Calculated properties

| Crystal | Case | Method | Remark | Result |
|---|---|---|---|---|
| α-cristobalite SiO2(101) surface with 4.9 single silanol groups per nm² | band of the Si-O stretch of OH bonded to Si (mixed with the bend of OH bonded to Si; motion of the slab's own bonds; 4 modes per cell) at the reacting site before the step O-H* + GaMe3 → O-GaMe2* + CH4, 1.6 nm² supercell | r2SCAN+rVV10 | - | average length of the stretching bonds 1.630 Å; Cartesian spring constant between the bonded atoms along the internuclear axis 26.4 eV/Å²; participation of the named motion in the band 50 % |
| clean Si(111)-2×2 with adatoms | band of the symmetric C-H stretch of CH3 bonded to Si (one mode per cell) at the reacting site after the step SiH3CH3(g) → SiH2CH3* + H* (at an adatom and the nearest rest atom (bare Si and bare Si)), 1.5 nm² cell | GGA-PBEsol | the product may have lower forms | average length of the stretching bonds 1.104 Å |